DFT results

PbMn2F6 (P-31m, No. 162), ↑↓↑↓ spin stacking of (0001) planes
functional: SCAN+rVV10
volume: 15.1 Å³/atom